First-principles data

Compound & Symmetry & Case & Theory & Remark & top zone-centre optical mode [cm^-1] \\
\hline
SrAsH & P2₁/m & - & GGA-PBEsol & without LO-TO splitting & 1866 \\
CdSiN₂ & I4̄2d & at 20 GPa & DFT-LDA & without LO-TO splitting & 1007 \\
CdPbSSe & R3m & - & DFT-LDA & without LO-TO splitting & 240 \\
Cd₃ZnSe₂Te₂ & P3m1 & - & Stillinger-Weber (force field) & without LO-TO splitting & 270 \\